First-principles data

1. orthorhombic SrAu₂GeS₄ in I222: HSE06 onset of strong absorption (10 per μm) 2.954 eV, reflectance at 589 nm 24.26 %, refractive index at 589 nm 2.941, extinction coefficient at 589 nm 0.021, refractive index at 193 nm 2.358, extinction coefficient at 193 nm 1.734